First-principles data

one-shot HSE06 on r2SCAN+rVV10 orbitals and geometries gives a free-standing (110) film of 8 cation layers cut from monoclinic (P21/c) HfO2 (with 5 H2O taken up on each face per 38 Å² cell) (remark: not checked against measurements) an E − E$_{ref}$ (ref.: bulk monoclinic P21/c with isolated H$_2$O at 0 K) of -187.6 meV per cation.